The (201) surface of Ca2AlPN4 (P21/m) was studied in DFT-r2SCAN, where its surface energy σ equals 1.28 J/m^2.